r2SCAN-D4//PBE0-D3(BJ) run on gas-phase reaction NiI2 + SiH4 → NiHI + SiH3I (remark: not checked against measurements) finished: reaction enthalpy at 298 K = 104.5 kJ/mol
r2SCAN-D4//PBE0-D3(BJ) run on the gas-phase reaction Rh(MeCp)(chd) → Rh(cyclo[CH2CHCHCHCHCH]) + MeCpH, MeCpH: 1-methylcyclopentadiene, chd: 1,3-cyclohexadiene (remark: not checked against measurements; a ground state's spin is unsure) finished: reaction enthalpy at 298 K = 357.9 kJ/mol
CCSD(T)//PBE0-D3(BJ) run on the gas-phase reaction Mg(OEt)2 → Mg(OH)(OEt) + C2H4 (remark: not checked against measurements) finished: reaction enthalpy at 298 K = 48.2 kJ/mol
PBE0-D3(BJ)//ωB97X-D3(BJ) run on gas-phase abstraction Ru(EtCp)2 + OH → Ru(cyclo[C(CHCH3)CHCHCHCH])(EtCp) + H2O (remark: the same calculation in ωB97M-V missed its lab check on transition metals' reaction enthalpies) finished: reaction enthalpy at 298 K = -117.6 kJ/mol
r2SCAN-D4//PBE0-D3(BJ) run on gas-phase reaction Te(tBu)2 → TeH(tBu) + Me2C=CH2 (remark: not checked against measurements) finished: reaction enthalpy at 298 K = 71.5 kJ/mol
CCSD(T)//ωB97X-D3(BJ) run on gas-phase formation of Al(C2H5)F2 and Zn(C2H5)F from AlF3 and Zn(C2H5)2 via ligand exchange (remark: not checked against measurements) finished: reaction enthalpy at 298 K = 65.8 kJ/mol
PW6B95-D3(BJ)//ωB97X-D3(BJ) run on gas-phase formation of HfHCl3 and AlH2Cl from HfCl4 and AlH3 via ligand exchange (remark: not checked against measurements) finished: reaction enthalpy at 298 K = 36.3 kJ/mol
PBE0-D3(BJ) run on gas-phase reaction SbH2Cl → SbH + HCl (remark: not checked against measurements) finished: reaction enthalpy at 298 K = 148.6 kJ/mol, reaction entropy at 298 K and 1 bar = 120 J/(mol K)
PW6B95-D3(BJ)//ωB97X-D3(BJ) run on the gas-phase silylation ZnCl2 + SiH4 → Zn(SiH3)Cl + HCl (remark: not checked against measurements) finished: reaction enthalpy at 298 K = 82.0 kJ/mol
r2SCAN-D4//PBE0-D3(BJ) run on gas-phase reaction SeH(OSiMe3) → Se + SiMe3(OH) (remark: not checked against measurements) finished: reaction enthalpy at 298 K = 93.1 kJ/mol
PBE0-D3(BJ) run on gas-phase reaction TaMe5 + H2S → TaMe4(SH) + CH4 (remark: not checked against measurements) finished: reaction enthalpy at 298 K = -128.6 kJ/mol, reaction entropy at 298 K and 1 bar = 4 J/(mol K)
r2SCAN-D4//ωB97X-D3(BJ) run on the gas-phase protolysis WO2Cl2 + CH3OH → WO2(CH3O)Cl + HCl (remark: the same calculation in ωB97M-V missed its lab check on transition metals' reaction enthalpies) finished: reaction enthalpy at 298 K = -2.1 kJ/mol
PBE0-D3(BJ)//ωB97X-D3(BJ) run on the gas-phase ligand exchange Ta((CH3)3CN)(N(CH3)2)3 + Si2H6 → TaH((CH3)3CN)(N(CH3)2)2 + CH3N(CH3)SiH2SiH3 (remark: not checked against measurements) finished: reaction enthalpy at 298 K = 51.6 kJ/mol
r2SCAN-D4//PBE0-D3(BJ) run on the gas-phase reaction BH2I → BI + H2 (remark: not checked against measurements) finished: reaction enthalpy at 298 K = 297.1 kJ/mol
PBE0-D3(BJ)//ωB97X-D3(BJ) run on the gas-phase reaction HfCp2Cl2 + SiH(OSiH3)3 → Hf(Si(OSiH3)3)CpCl2 + CpH, second reactant: a molecular model of a hydride; surface modeled: silica (remark: not checked against measurements) finished: reaction enthalpy at 298 K = 166.5 kJ/mol
PBE0-D3(BJ) run on gas-phase reaction W(C6H6)2 → W(cyclo[CCHCHCHCHCH])(C6H6) + H (remark: not checked against measurements) finished: reaction enthalpy at 298 K = 395.4 kJ/mol, reaction entropy at 298 K and 1 bar = 141 J/(mol K)